We ran hybrid DFT (HSE06) on a B–Li defect pair (B_Al–Li_Al) in AlN (charge 0, spin 1, about C1 symmetry, nucleus: Al with 4 N at 1.87 to 1.91 Å, 4.57 Å from the atom with the most spin) and found that its e²qQ/h of ²⁷Al is 5.01 MHz, its electric field gradient asymmetry parameter is 0.56, its atomic spin population (Voronoi partitioning) is -0.004 electrons, its integrated s spin density inside the atomic PAW sphere is -0.003 electrons, its spin-up minus spin-down p occupation in the atom's PAW sphere is -0.005 electrons and its Nd↑ − Nd↓ in the atom's PAW sphere is 0.003 electrons.